According to harmonic transition-state theory on r2SCAN+rVV10//rev-vdW-DF2, BBB* → B2* + B* on the Si-terminated tetragonal MoSi2(112) surface (remark: the same calculation in rev-vdW-DF2 missed its lab check on barriers; the surface itself rearranges; an adsorbed atom has sunk below the surface; the saddle has no imaginary mode on a rigid slab; the barrier may be too low, as DFT didn't follow the whole path) has a common logarithm of the rate constant of the back reaction in s⁻¹ per site, at 300 °C and unit coverages of 5.9. According to harmonic transition-state theory on RPBE//rev-vdW-DF2, the reaction Si2H6* → 2 SiH3* on Mo(110) precovered with 2.9 (CH3)3CN per nm² (1.75 nm² cell) (remark: an adsorbed state may be short-lived; the path may rise further; only an estimate, as no saddle converged) has a common logarithm of the rate constant of the back reaction in s⁻¹ per site, at 300 °C and unit coverages of -16.8.